DFT results

Q: What does DD-r2SCAN give for C replacing O next to La replacing Hf (C_O–La_Hf) in baddeleyite-type HfO2 (O site type: 3 × Hf at mean 2.08 Å, spin polarization 1 μB at q = +2 and 2 μB at q = +1, metastable minimum used for q = +1) (remark: it has rearranged away from the named sites; one charge is never the lowest (negative U))?
A: The (+2/+1) charge transition level above the VBM is 4.43 eV and the (+2/+1) charge transition level below the CBM is 2.15 eV.